Calculated properties

Q: What does rev-vdW-DF2 give for the decomposition of surface-bound CHCHCHCHCCHCH to surface-bound CHCHCCHCHCHC and hydrogen adatom on Rh(100)?
A: The C-H distance in the transition state (breaking bond) is 1.49 Å, the magnitude of the transition state's imaginary frequency (rigid slab) is 708 cm-1, the net Bader charge on the adsorbate in the transition state is -0.73 e and the zero-point correction to the forward barrier is -0.18 eV.

Q: What does rev-vdW-DF2 give for the reaction CH3CH2OH* → CH3CHOH* + H* on Ir(111) precovered with 2.9 CH2CHCH2 per nm² (1.03 nm² cell)?
A: The C-H distance in the transition state (breaking bond) is 1.55 Å, the magnitude of the transition state's imaginary frequency (rigid slab) is 828 cm-1, the net Bader charge on the adsorbate in the transition state is 0.05 e and the zero-point correction to the forward barrier is -0.15 eV.